Simulation summary

- Au10SnBi in C2, monoclinic, uniaxial [100] strain of -0.8%: PBE volume per atom 19.4 A^3/atom
- Nb2SSeTe2 in P3m1: PBE+D3(BJ) formation energy from the elements -0.71 eV atom⁻¹